Calculated properties

## Sr2MgReO6 (space group #225)
SCAN results
remark: doubtful: the smearing may have much effect on the result
net magnetic moment μ: 0.00 μ_B/atom